Simulation summary

We ran DFT-r2SCAN on arsenopyrite-type RuAsS and found that its per-axis rms displacement of Ru atoms from equilibrium at 298 K is 0.049 Å, its per-axis rms displacement of As atoms from equilibrium at 298 K is 0.058 Å and its per-axis rms displacement of S atoms from equilibrium at 298 K is 0.058 Å. We ran r2SCAN+rVV10 on orthorhombic TiO(IO3)2 (Cmc2_1) and found that its per-axis rms displacement of Ti atoms from equilibrium at 298 K is 0.076 Å, its per-axis rms displacement of I atoms from equilibrium at 298 K is 0.089 Å and its per-axis rms displacement of O atoms from equilibrium at 298 K is 0.113 Å. We ran DFT-r2SCAN on trigonal BaPtTeO6 (P312) and found that its per-axis rms displacement of Ba atoms from equilibrium at 298 K is 0.091 Å, its per-axis rms displacement of Pt atoms from equilibrium at 298 K is 0.066 Å, its per-axis rms displacement of Te atoms from equilibrium at 298 K is 0.067 Å and its per-axis rms displacement of O atoms from equilibrium at 298 K is 0.092 Å. When triclinic Y3AuO6 (P-1) is calculated with DFT-r2SCAN, the per-axis rms displacement of Y atoms from equilibrium at 298 K is 0.070 Å, the per-axis rms displacement of Au atoms from equilibrium at 298 K is 0.060 Å and the per-axis rms displacement of O atoms from equilibrium at 298 K is 0.079 Å. When tetragonal Tb2O(SeO3)2 (P4_2/ncm) is calculated with DFT-r2SCAN, the per-axis rms displacement of Tb atoms from equilibrium at 298 K is 0.070 Å, the per-axis rms displacement of Se atoms from equilibrium at 298 K is 0.072 Å and the per-axis rms displacement of O atoms from equilibrium at 298 K is 0.090 Å. When tetragonal Ca6MoO8 (I4/mmm) is calculated with r2SCAN+U, the per-axis rms displacement of Ca atoms from equilibrium at 298 K is 0.074 Å, the per-axis rms displacement of Mo atoms from equilibrium at 298 K is 0.057 Å and the per-axis rms displacement of O atoms from equilibrium at 298 K is 0.075 Å. When orthorhombic RhVO4 (Cmcm) is calculated with DFT-r2SCAN, the per-axis rms displacement of Rh atoms from equilibrium at 298 K is 0.056 Å, the per-axis rms displacement of V atoms from equilibrium at 298 K is 0.062 Å and the per-axis rms displacement of O atoms from equilibrium at 298 K is 0.081 Å. When high-temperature monoclinic BiPO4 is calculated with DFT-r2SCAN, the per-axis rms displacement of Bi atoms from equilibrium at 298 K is 0.085 Å, the per-axis rms displacement of P atoms from equilibrium at 298 K is 0.076 Å and the per-axis rms displacement of O atoms from equilibrium at 298 K is 0.107 Å.